Calculated properties

formula	system	functional	result
post-reactive complex for InF3 + SiHCl3 → In(SiCl3)F2 + HF (silylation, gas phase)	in the singlet electronic state	ωB97X-D3(BJ)	In–F distance (bond broken in the reaction) 2.34 angstrom; MBO of the In–F bond that breaks in the reaction 0.28; H–Si distance (bond broken in the reaction) 4.13 angstrom; MBO of the H–Si bond that breaks in the reaction 0.00; In–Si separation for the bond created by the reaction 2.50 angstrom; MBO of the In–Si bond that forms in the reaction 0.90
homogeneous gas-phase protolytic reaction between In(NH2)2F and NH3 producing In(NH2)3 and HF	-	ωB97X-D3(BJ)	bond length r(In–F) (reactant 1, reacting bond) 1.96 angstrom; first-reactant Mayer bond order for the In–F bond that undergoes reaction 0.81; first reactant's Hirshfeld charge on indium 0.77 e; reacting H-N bond distance in reactant 2 1.01 angstrom; Mayer's bond order for the reacting hydrogen-nitrogen bond in the second-listed reactant 1.00
pre-reaction complex of the gas-phase protolysis InF3 + (CH3)2NNH2 → In(CH3N(CH3)NH)F2 + HF	in the singlet electronic state	ωB97X-D3(BJ)	In–F distance (bond broken in the reaction) 1.97 angstrom; MBO of the In–F bond that breaks in the reaction 0.76; H–N distance (bond broken in the reaction) 1.02 angstrom; MBO of the H–N bond that breaks in the reaction 0.97; In–N separation for the bond created by the reaction 2.24 angstrom; MBO of the In–N bond that forms in the reaction 0.44
complex of InBrF2 with BBr2F formed when InF3 and BBr3 exchange ligands in the gas phase	in the singlet electronic state	ωB97X-D3(BJ)	In–F distance (bond broken in the reaction) 2.16 angstrom; MBO of the In–F bond that breaks in the reaction 0.31; B–Br distance (bond broken in the reaction) 4.33 angstrom; MBO of the B–Br bond that breaks in the reaction 0.00; In–Br separation for the bond created by the reaction 2.38 angstrom; MBO of the In–Br bond that forms in the reaction 1.18